Calculated properties

Calculations on Co2ErZr in Fm-3m (+3% biaxial strain parallel to (110), zero out-of-plane strain) with HISS yield a density of states within about 0.2 eV of the Fermi level of 0.384 states/eV per atom, a spin polarisation near the Fermi level of 31.64 % and a largest spin moment on one atom of 2.729 μB.